When Li6Pb4TaNbN8 (C2) is calculated with rMGGAC, the harmonic average of the effective mass of holes over crystal directions is 0.815 m₀. We ran r²SCAN on MgCd5S4Te2 (P3m1) and found that its harmonic average of the effective mass of holes over crystal directions is 0.325 m₀, its modulus of rigidity (Hill average) is 15.48 GPa, its isotropic Young's modulus in the Voigt–Reuss–Hill (VRH) scheme is 42.21 GPa, its elastic stiffness coefficient c11 is 73.20 GPa and its elastic stiffness coefficient c12 is 42.43 GPa. When Sn4AtI7 (Cm) (on the lattice of Pb4AtI7) is calculated with r²SCAN+rVV10, the harmonic average of the effective mass of holes over crystal directions is 1.229 m₀. We ran GGA-PBEsol on NaHf2N3 (P-3m1) (remark: doubtful) and found that its harmonic average of the effective mass of holes over crystal directions is 0.460 m₀. We ran r²SCAN on SnCuGeO5 (#15) (remark: doubtful) and found that its harmonic average of the effective mass of holes over crystal directions is 2.711 m₀. When TlRb2PO4 (#44) is calculated with r²SCAN (remark: doubtful), the harmonic average of the effective mass of holes over crystal directions is 1.711 m₀. We ran LDA on C10H6Cl6N2O2 (#2) (remark: doubtful) and found that its harmonic average of the effective mass of holes over crystal directions is 4.808 m₀. When 15R-ZnS (R3m) (+0.75% uniaxial strain along [0001]) is calculated with r²SCAN, the harmonic average of the effective mass of holes over crystal directions is 0.483 m₀, the total energy per atom referenced to zero strain is 0.386 meV/atom and the stress along the uniaxial loading direction (positive for tension) is 0.949 GPa. Experiment gives unstrained ZnS (phase not stated) a hole mass of 0.58 m_e.